At the r²SCAN level, the (114) surface of Zr4AgIn3 (I4/mmm) shows a work function of 4.2 eV.
According to r²SCAN, ordered ScSe0.75S0.25 (Cmmm, #65) has a minimum plasma energy over polarizations of 2.96 eV, a median-to-maximum ratio of the plasma frequencies along the three principal axes of 0.79, a flat-surface absorptance averaged over the solar spectrum of 44 %, a visible light transmission (VLT) at 10 nm film thickness of 65 %, a negative of the ratio of the real to the imaginary part of the permittivity at 633 nm of 0.90 and a 633 nm reflectivity of 60 %.